r²SCAN predicts that an In atom (bonded to 6 O; 3.15 Å from the defect) at interstitial H (charge -1; as a hydroxyl; nearest metals Ga at 2.4 Å, Ga at 2.4 Å, Zn at 2.5 Å, In at 3.1 Å and In at 3.2 Å) in amorphous InGaZnO4 cooled from the melt at 3 K/ps (remark: not checked against measurements; a learned potential made the glass; metals trap two of the electrons, and in HSE06 such forms are almost never as stable as charge +1; includes a lasting rearrangement of the glass; without the cell's charged background, about 0.2 eV higher per unit of positive charge; with the core hole its sign may differ) has an initial-state In 1s binding-energy shift (relative to its element's mean in the defect-free film) of 0.02 eV and an initial-state In 1s binding-energy shift (relative to the same atom without the defect) of -0.10 eV.